DFT results

DFT (PBEsol) predicts that aluminium arsenide (AlAs) has a mean electronic relative permittivity of 9.565, a long-wavelength refractive index (mean over directions) of 3.093 and a birefringence (extraordinary less ordinary index) of 0.000. In experiments on it, the electronic permittivity is 8.16 (sphalerite, extrapolated to high frequency) and the refractive index is 3.1 (at 676.6 nm).